First-principles data

r²SCAN+D3(BJ) predicts that SnTiPtSe$_{6}$ (space group P312, no. 149) (remark: doubtful: the cell and its end members may not have kept one structure) has an alloy formation enthalpy from the P-31m parent compounds SnPt$_{2}$Se$_{6}$ and SnTi$_{2}$Se$_{6}$ of 43.38 meV per atom.